Simulation summary

- Rh2CuBi (space group No. 225): r2SCAN CIELAB lightness L* 74, CIELAB red-green coordinate a* 4, b* coordinate in CIELAB colour space 3, CIE 1976 a,b chroma 5
- La3MoC3 (space group No. 63): r2SCAN CIELAB lightness L* 72, CIELAB red-green coordinate a* -1, b* coordinate in CIELAB colour space 2, CIE 1976 a,b chroma 3
- Ba3Y3ScSe8 (space group No. 166): r2SCAN+rVV10 CIELAB lightness L* 43, CIELAB red-green coordinate a* 1, b* coordinate in CIELAB colour space -12, CIE 1976 a,b chroma 12
- ScTe5 (space group No. 8): r2SCAN+rVV10 CIELAB lightness L* 74, CIELAB red-green coordinate a* 1, b* coordinate in CIELAB colour space -1, CIE 1976 a,b chroma 1
- AlHf4N2S (space group No. 187): r2SCAN CIELAB lightness L* 77, CIELAB red-green coordinate a* 1, b* coordinate in CIELAB colour space -2, CIE 1976 a,b chroma 2
- TiTaGeC (space group P-6m2): r2SCAN CIELAB lightness L* 74, CIELAB red-green coordinate a* 2, b* coordinate in CIELAB colour space 2, CIE 1976 a,b chroma 3
- AgAuTe2 (space group No. 71): r2SCAN+rVV10 CIELAB lightness L* 71, CIELAB red-green coordinate a* 2, b* coordinate in CIELAB colour space 4, CIE 1976 a,b chroma 4
- TiVTc2 (space group No. 225): r2SCAN CIELAB lightness L* 80, CIELAB red-green coordinate a* 3, b* coordinate in CIELAB colour space -2, CIE 1976 a,b chroma 3
- Hf2AsP (space group No. 160): r2SCAN CIELAB lightness L* 76, CIELAB red-green coordinate a* -3, b* coordinate in CIELAB colour space 4, CIE 1976 a,b chroma 5
- MgSc3Zr2N6 (space group No. 12): r2SCAN CIELAB lightness L* 50, CIELAB red-green coordinate a* -5, b* coordinate in CIELAB colour space -15, CIE 1976 a,b chroma 16
- BaMgCu (space group No. 189): r2SCAN CIELAB lightness L* 83, CIELAB red-green coordinate a* -1, b* coordinate in CIELAB colour space 16, CIE 1976 a,b chroma 16
- BaPd2InSn (space group No. 129): r2SCAN CIELAB lightness L* 84, CIELAB red-green coordinate a* -5, b* coordinate in CIELAB colour space 25, CIE 1976 a,b chroma 25
- PrAuPb (space group No. 194): r2SCAN CIELAB lightness L* 75, CIELAB red-green coordinate a* 3, b* coordinate in CIELAB colour space 2, CIE 1976 a,b chroma 4
- Ba4GaNb3O12 (space group No. 229): r2SCAN CIELAB lightness L* 37, CIELAB red-green coordinate a* -4, b* coordinate in CIELAB colour space -10, CIE 1976 a,b chroma 11
- Tl3(SeH)4 (space group No. 2): r2SCAN+rVV10 CIELAB lightness L* 60, CIELAB red-green coordinate a* 10, b* coordinate in CIELAB colour space 9, CIE 1976 a,b chroma 14
- LaAgAl5 (space group No. 123): r2SCAN CIELAB lightness L* 84, CIELAB red-green coordinate a* -3, b* coordinate in CIELAB colour space 0.00, CIE 1976 a,b chroma 3
- Ti2VFe (space group No. 123): r2SCAN CIELAB lightness L* 79, CIELAB red-green coordinate a* 2, b* coordinate in CIELAB colour space 1, CIE 1976 a,b chroma 3
- Y3Te2Se2 (space group No. 12): r2SCAN+rVV10 CIELAB lightness L* 56, CIELAB red-green coordinate a* -6, b* coordinate in CIELAB colour space -9, CIE 1976 a,b chroma 11
- La2Pd4SnSb3 (space group No. 115): r2SCAN CIELAB lightness L* 75, CIELAB red-green coordinate a* 0.00, b* coordinate in CIELAB colour space 6, CIE 1976 a,b chroma 6
- Ta2Nb2C3 (space group No. 12): r2SCAN CIELAB lightness L* 77, CIELAB red-green coordinate a* 3, b* coordinate in CIELAB colour space -1, CIE 1976 a,b chroma 3
- LaTa2Ir2 (space group No. 139): r2SCAN CIELAB lightness L* 76, CIELAB red-green coordinate a* -1, b* coordinate in CIELAB colour space 3, CIE 1976 a,b chroma 3
- Ni21Sb2P6 (space group No. 225): r2SCAN CIELAB lightness L* 76, CIELAB red-green coordinate a* -2, b* coordinate in CIELAB colour space 1, CIE 1976 a,b chroma 2
- Ca3Zn3Ga (space group No. 12): r2SCAN CIELAB lightness L* 82, CIELAB red-green coordinate a* 2, b* coordinate in CIELAB colour space 7, CIE 1976 a,b chroma 8
- Y3BiSb2 (space group P-3m1): r2SCAN+rVV10 CIELAB lightness L* 70, CIELAB red-green coordinate a* 0.00, b* coordinate in CIELAB colour space 1, CIE 1976 a,b chroma 1
- orthorhombic Co2P: r2SCAN CIELAB lightness L* 77, CIELAB red-green coordinate a* -1, b* coordinate in CIELAB colour space 1, CIE 1976 a,b chroma 1
- MgRh6Ge3P (space group No. 187): r2SCAN CIELAB lightness L* 76, CIELAB red-green coordinate a* -2, b* coordinate in CIELAB colour space 7, CIE 1976 a,b chroma 8
- PtSn5 (space group No. 140): r2SCAN CIELAB lightness L* 87, CIELAB red-green coordinate a* 0.00, b* coordinate in CIELAB colour space 1, CIE 1976 a,b chroma 1
- CrCoIr2 (space group No. 63): r2SCAN CIELAB lightness L* 85, CIELAB red-green coordinate a* 0.00, b* coordinate in CIELAB colour space 1, CIE 1976 a,b chroma 1
- Sc5As4S (space group No. 71): r2SCAN CIELAB lightness L* 69, CIELAB red-green coordinate a* -2, b* coordinate in CIELAB colour space 0.00, CIE 1976 a,b chroma 2
- Sm5Ge3C (space group No. 193): r2SCAN CIELAB lightness L* 73, CIELAB red-green coordinate a* -2, b* coordinate in CIELAB colour space 4, CIE 1976 a,b chroma 4
- NiPtGe2 (space group No. 26): r2SCAN CIELAB lightness L* 79, CIELAB red-green coordinate a* -1, b* coordinate in CIELAB colour space 5, CIE 1976 a,b chroma 5
- Ca6IrPt (space group No. 163): r2SCAN CIELAB lightness L* 79, CIELAB red-green coordinate a* -1, b* coordinate in CIELAB colour space 10, CIE 1976 a,b chroma 10